DFT results

Ru3W on amorphous HfO2; r²SCAN (remark: a learned potential made the glass); metal work function after separation from the dielectric: 4.436 eV; ideal work of separation with unrelaxed surfaces: 2.165 J m-2
crystalline CrOs in contact with a-HfO$_{2}$, with 2 O/nm² at the interface; r²SCAN (remark: a learned potential made the glass); metal work function after separation from the dielectric: 5.346 eV; ideal work of separation with unrelaxed surfaces: 2.624 J m-2
largely disordered Sr in contact with a-HfO$_{2}$, with 7 O/nm² at the interface; r²SCAN (remark: a learned potential made the glass); metal work function after separation from the dielectric: 2.981 eV
crystalline Sr in contact with a-Al$_{2}$O$_{3}$; r²SCAN (remark: a learned potential made the glass); metal work function after separation from the dielectric: 2.653 eV; ideal work of separation with unrelaxed surfaces: 2.772 J m-2
crystalline Zr in contact with a-ZrO$_{2}$, with 7 O/nm² at the interface; r²SCAN (remark: a learned potential made the glass); metal work function after separation from the dielectric: 3.612 eV; ideal work of separation with unrelaxed surfaces: 3.229 J m-2
Ga$_{3}$Ir in contact with a-HfSiO$_{4}$; r²SCAN (remark: a learned potential made the glass); metal work function after separation from the dielectric: 4.164 eV; ideal work of separation with unrelaxed surfaces: 0.547 J m-2
largely disordered Al$_{3}$Os in contact with a-Al$_{2}$O$_{3}$; r²SCAN (remark: a learned potential made the glass); metal work function after separation from the dielectric: 4.128 eV; ideal work of separation with unrelaxed surfaces: 2.439 J m-2
PbTl in contact with a-Al$_{2}$O$_{3}$; r²SCAN (remark: a learned potential made the glass); metal work function after separation from the dielectric: 3.541 eV; ideal work of separation with unrelaxed surfaces: 0.291 J m-2
Ru$_{3}$Ta in contact with a-Al$_{2}$O$_{3}$; r²SCAN (remark: a learned potential made the glass); metal work function after separation from the dielectric: 4.381 eV; ideal work of separation with unrelaxed surfaces: 1.889 J m-2
crystalline Ti3Tl on amorphous HfO2 with 2 O/nm² between them; r²SCAN (remark: a learned potential made the glass); metal work function after separation from the dielectric: 3.871 eV; ideal work of separation with unrelaxed surfaces: 3.407 J m-2
crystalline Hf$_{3}$MoN$_{4}$ in contact with a-ZrO$_{2}$, with 7 O/nm² at the interface; r²SCAN (remark: a learned potential made the glass); metal work function after separation from the dielectric: 5.479 eV
W on amorphous Al2O3; r²SCAN (remark: a learned potential made the glass); metal work function after separation from the dielectric: 4.405 eV; ideal work of separation with unrelaxed surfaces: 2.442 J m-2
crystalline Nb$_{3}$Cr in contact with a-HfO$_{2}$; r²SCAN (remark: a learned potential made the glass); metal work function after separation from the dielectric: 4.346 eV; ideal work of separation with unrelaxed surfaces: 3.108 J m-2
Hf3Pb on amorphous HfO2; r²SCAN (remark: a learned potential made the glass); metal work function after separation from the dielectric: 3.624 eV; ideal work of separation with unrelaxed surfaces: 2.170 J m-2
largely disordered LaOs in contact with a-HfO$_{2}$, with 7 O/nm² at the interface; r²SCAN (remark: a learned potential made the glass); metal work function after separation from the dielectric: 2.995 eV
Fe3Zn on amorphous ZrO2; r²SCAN (remark: a learned potential made the glass); metal work function after separation from the dielectric: 4.124 eV; ideal work of separation with unrelaxed surfaces: 1.494 J m-2
largely disordered Al$_{3}$Ir in contact with a-HfO$_{2}$, with 7 O/nm² at the interface; r²SCAN (remark: a learned potential made the glass); metal work function after separation from the dielectric: 4.604 eV
crystalline IrTc in contact with a-Al$_{2}$O$_{3}$; r²SCAN (remark: a learned potential made the glass); metal work function after separation from the dielectric: 5.133 eV; ideal work of separation with unrelaxed surfaces: 1.542 J m-2
largely disordered AlCd in contact with a-ZrO$_{2}$, with 2 O/nm² at the interface; r²SCAN (remark: a learned potential made the glass); metal work function after separation from the dielectric: 4.556 eV; ideal work of separation with unrelaxed surfaces: 2.194 J m-2
crystalline Ti in contact with a-HfSiO$_{4}$, with 4.5 O/nm² at the interface; r²SCAN (remark: a learned potential made the glass); metal work function after separation from the dielectric: 4.034 eV; ideal work of separation with unrelaxed surfaces: 2.604 J m-2
MoPt in contact with a-HfO$_{2}$; r²SCAN (remark: a learned potential made the glass); metal work function after separation from the dielectric: 4.318 eV; ideal work of separation with unrelaxed surfaces: 2.445 J m-2
crystalline Ir$_{3}$Pt in contact with a-ZrO$_{2}$; r²SCAN (remark: a learned potential made the glass); metal work function after separation from the dielectric: 5.601 eV; ideal work of separation with unrelaxed surfaces: 1.344 J m-2
Bi$_{3}$Ag in contact with a-HfO$_{2}$; r²SCAN (remark: a learned potential made the glass); metal work function after separation from the dielectric: 4.144 eV; ideal work of separation with unrelaxed surfaces: 0.257 J m-2
CoPt on amorphous ZrO2; r²SCAN (remark: a learned potential made the glass); metal work function after separation from the dielectric: 4.819 eV; ideal work of separation with unrelaxed surfaces: 1.580 J m-2